Computed values

Calculations on Sr3Ag2Si4 (C2/m) with r2SCAN yield a V/N of 24 Å³ per atom.

Calculations on C15H13FN2S (P-1) with r2SCAN+rVV10 yield a V/N of 10 Å³ per atom.

Calculations on KYbPS4 (Pnma) with r2SCAN+rVV10 yield a V/N of 24 Å³ per atom.

With r2SCAN+rVV10, we obtain for BaCl6Te (C2/m, no. 12) a V/N of 28 Å³ per atom.